Simulation summary

ordered KMgSb₀.₅P₀.₅ (No. 99)
functional: r²SCAN+rVV10
V/N: 28 Å³/atom

CeCsTe₄ (No. 125)
functional: r²SCAN+rVV10
hull distance: 3 meV/atom
cohesive energy: 3.68 eV/atom
density: 5.63 g/cm3
formation enthalpy with spin-orbit coupling: -1.148 eV/atom

CoFeLa₂Si₂ (No. 115)
functional: r2SCAN
magnetization M: 0.0 μB/atom

GaRu₃Nb₂ (No. 123)
functional: r2SCAN
volume-normalised absorption cross-section of a small spherical particle in water over 400–700 nm: 7.3 μm²/μm³
volume-normalised absorption cross-section of a small spherical particle in water over 700–1350 nm: 4.0 μm²/μm³

LaAuSi (Immm)
functional: r2SCAN
ωp: 2.41 eV
vF,rms: 4.26 ×10⁵ m/s
λ × ρ0: 40.8 ×10⁻¹⁶ Ω m²
minimum unscreened plasma frequency: 2.36 eV
maximum plasma energy ħω_p: 2.48 eV
ρλ product along the best axis: 34.5 ×10⁻¹⁶ Ω m²

TiZnCsOF₅ (No. 74)
functional: r2SCAN
Ti–O nearest-neighbor distance: 1.86 Å
Ti–F nearest-neighbor distance: 1.93 Å
Zn–F nearest-neighbor distance: 1.98 Å
Cs–F nearest-neighbor distance: 3.11 Å

Ga₆Mg₆Ca (No. 71)
functional: r2SCAN
Re εr at 633 nm wavelength: -23
imaginary part of the dielectric constant at a wavelength of 633 nm: 17

BiMg₂₃Y₆ (No. 225)
functional: r2SCAN
bulk modulus B: 44 GPa

AgTlI₃ (No. 11)
functional: r²SCAN+rVV10
ε2^inter(3 eV): 0.42
ε2^inter(5 eV): 8.7

HgAgTlCl₅ (No. 15)
functional: r²SCAN+rVV10
Hg 5d-band center vs. EF (occupied states): -5.93 eV
number of electrons in occupied 3p states per Cl atom: 5.5
Cl 3p-band center vs. EF (occupied states): -2.30 eV

CoZnCs₂O₄ (No. 70)
functional: r²SCAN+U
Co–O nearest-neighbor distance: 1.82 Å
Zn–O nearest-neighbor distance: 1.96 Å
Cs–O nearest-neighbor distance: 3.23 Å

AgCuPt (No. 107)
functional: r2SCAN
mean Bader effective charge QB of Pt: -0.39 e
mean Bader effective charge QB of Cu: 0.29 e
mean Bader effective charge QB of Ag: 0.09 e

PdRh₄La₆ (No. 121)
functional: r2SCAN
number of electrons in occupied 4d states per Pd atom: 9.2
Pd 4d-band center vs. EF (occupied states): -3.69 eV

Sc6Co2Si (Immm)
functional: r2SCAN
magnetization M: 0.0 μB/atom

CsOsRhP2 (I-4m2)
functional: HSE06
calculated Eg: 0.0 eV

Zn₃PtNi₂Hf₃ (No. 189)
functional: r2SCAN
ε2^inter(3 eV): 14
ε2^inter(5 eV): 7.6

Bi₃PdBa₂ (No. 25)
functional: r²SCAN+rVV10
L* (CIELAB colour): 73
redness (a*): 0.00
colour coordinate b*: 1
CIELAB chroma C*: 1

Rh₄NiW₃ (No. 139)
functional: r2SCAN
bulk modulus B: 303 GPa

RhI₃ (rhodium triiodide) (No. 148)
functional: r²SCAN + SOC
valence-band spin-splitting energy: 0.00 meV
α (VB spin splitting): 0.00 eV Å
conduction-band spin splitting Δc: 0.00 meV
CB spin-splitting coefficient α: 0.00 eV Å

CoBiSbO₆ (No. 102)
functional: r²SCAN+U
volume dependence of the magnetic moment, ∂ln m/∂ln V: 0.04
bulk modulus B: 170 GPa

Sr2Pd4InGe3 (P-4m2)
functional: r2SCAN
average QTAIM atomic volume of Sr: 18.4 Å^3
average QTAIM atomic volume of Pd: 22.2 Å^3
average QTAIM atomic volume of In: 20.5 Å^3
average QTAIM atomic volume of Ge: 19.7 Å^3

Ga₂BaSiO₆ (No. 15)
functional: r2SCAN
magnitude of CQ(Ga): 32.0 MHz
max. NQR freq. (Ga): 18.4 MHz
principal EFG component Vzz at the Si site: -0.72 ×10²¹ V/m²
Si-site field-gradient asymmetry parameter: 0.27

BaZnIn (P-6m2)
functional: r2SCAN
principal EFG component Vzz at the Ba site: -1.49 ×10²¹ V/m²
Ba-site field-gradient asymmetry parameter: 0.00
magnitude of CQ(Ba): 8.51 MHz
max. NQR freq. (Ba): 4.26 MHz
principal EFG component Vzz at the Zn site: 11.3 ×10²¹ V/m²
Zn-site field-gradient asymmetry parameter: 0.00

Mn2WO5 (C2/c)
functional: r²SCAN+U
TN: 23 K
magnetic transition temperature from mean-field theory (MFT): 58 K
paramagnetic Curie–Weiss temperature: -89 K
total magnon bandwidth W_mag: 7.0 meV
maximum magnon velocity: 2.0 km s⁻¹
slowest spin-wave velocity vsw: 0.33 km s⁻¹